DD-r²SCAN run on rutile GeO2, Cu replacing Ge, net magnetization 2 μB (q = -1), 1 μB (q = -2) (remark: from an extrapolated curve; such barriers missed their lab check, and real ones can be far lower) finished: classical electron capture barrier at charge -1 from the configuration coordinate diagram = 0.26 eV
DD-r²SCAN run on alpha-Al2O3 [#167], Au replacing Al, net magnetization 1 μB (q = -1), 0 μB (q = -2) (remark: such barriers missed their lab check, and real ones can be far lower) finished: classical electron capture barrier at charge -1 from the configuration coordinate diagram = 1.76 eV, activation barrier for capture of an electron at charge -1, Marcus model = 1.55 eV, hole capture barrier from Marcus theory (initial charge state -2) = 1.69 eV
HSE run on monoclinic ZrO2, Au replacing Zr, overall spin moment 1 μB when the defect charge is +2, 0 μB when it is +1, metastable arrangement when it is +1 (remark: the host also self-traps holes; such barriers missed their lab check, and real ones can be far lower) finished: height of the crossing point above the initial-state minimum in the configuration coordinate diagram, hole capture at q = +1 = 0.12 eV
HISS run on wurtzite GaN [P63mc], F on N's site next to interstitial H, net spin 0 μB at charge +3 and 1 μB at charge +2 (remark: one charge is never the lowest (negative U); the pair isn't bound at some charges; one vibration describes it poorly; from an extrapolated curve; such barriers missed their lab check, and real ones can be far lower) finished: classical electron capture barrier at charge +3 from the configuration coordinate diagram = 0.00 eV, activation barrier for capture of an electron at charge +3, Marcus model = 0.01 eV, hole capture barrier from Marcus theory (initial charge state +2) = 0.77 eV